Calculated properties

cubic Sc2O3 [Ia-3], Zr on Sc's site next to Zr on Sc's site, charge 0, on the Sc site with 6 O at 2.08 to 2.16 Å by DFT-r2SCAN (remark: such values missed their lab check, which had only other elements) → initial-state ΔBE(Sc 2p) vs. defect-free crystal (single atom at r = 2.8 Å from defect center) 0.11 eV, initial-state ΔBE(Sc 2p) vs. defect-free crystal (single atom at r = 3.0 Å from defect center) -0.43 eV, initial-state ΔBE(Sc 2p) vs. defect-free crystal (single atom at r = 3.7 Å from defect center) 0.04 eV, initial-state ΔBE(Sc 2p) vs. defect-free crystal (single atom at r = 4.5 Å from defect center) -0.13 eV, initial-state ΔBE(Sc 2p) vs. defect-free crystal (single atom at r = 4.8 Å from defect center) -0.20 eV